DFT results

Task: estimate the r²SCAN result for monoclinic Cu2MoO5 (C2/m, No. 12).
Answer: volume 13.3 Å³ per atom

Q: What does r²SCAN+rVV10 give for the (100) surface of Ca6HfO8 (Fm-3m)?
A: The surface energy is 0.98 J/m².

Q: What does r²SCAN+rVV10 give for monoclinic Y2PdGe (P2_1/m, No. 11)?
A: The formation energy is -0.98 eV per atom.

Q: What does r²SCAN give for tetragonal Sc4Pd3Cu (P4/mmm, No. 123)?
A: The bulk modulus is 115 GPa.

Q: What does r²SCAN give for zircon-type LuVO4 (I41/amd)?
A: The elongation of the equilibrium shape is 1.63, the flatness of the equilibrium shape is 1, the share of the equilibrium shape on its main form of face is 62 %, the mean surface energy of the equilibrium shape is 0.821 J/m², the formation energy of a 5 nm particle is -3.158 eV per atom and the sphericity of the equilibrium shape is 0.85.

Task: estimate the r²SCAN result for a triclinic PbBi16O19(SO3)7(1-10) slab (P1, No. 1).
Answer: surface energy 0.33 J/m²

Q: What does r²SCAN+rVV10 give for cubic Li2CuGe (F-43m, No. 216)?
A: The formation energy is -0.32 eV per atom.

Task: estimate the r²SCAN result for a monoclinic ZnTi5N6(10-1) slab (C2/m, No. 12).
Answer: surface energy 1.33 J/m²

Q: What does G0W0 from r²SCAN give for liberite (lithium beryllium silicate)?
A: The calculated band gap by G0W0 is 9.79 eV.

Task: estimate the r²SCAN result for orthorhombic YCoNi (Imma, No. 74).
Answer: volume 15.3 Å³ per atom

Q: What does PBEsol give for tetragonal LiPd7As2 (I4/mmm, No. 139)?
A: The volume is 15.4 Å³ per atom.

Q: What does r²SCAN give for an orthorhombic UCoGe(211) slab (Pnma, No. 62)?
A: The work function is 3.64 eV.

Q: What does r²SCAN give for ZrNbSn (I4/mmm)?
A: The density is 7.89 g/cm³, the energy above competing phases is -10 meV/atom, the cohesive energy is 5.59 eV/atom and the states at Fermi level is 0.50 per eV per atom.

Task: estimate the the study of a defect (r²SCAN, against HSE06's band edges) result for Tl on C's site in C (Fd-3m).
Answer: defect's formation energy in mid-gap, under the growth that favours it 17.82 eV

Q: What does r²SCAN+U give for triclinic MgCdZnMnTi4O12 (P1, No. 1)?
A: The bulk modulus is 176 GPa.

Task: estimate the r²SCAN+U result for orthorhombic NaCu3O2 (Ibam, No. 72).
Answer: net magnetic moment 0.00 μB per atom